{"compound": "AuPdLaCa", "space_group": "Amm2, #38", "system": "same cell size and shape as CaLaPdCu", "method": "TPSS", "N(E) within ~0.2 eV of EF [states/eV per atom]": 0.625, "average Fermi velocity [10⁵ m/s]": 4.465}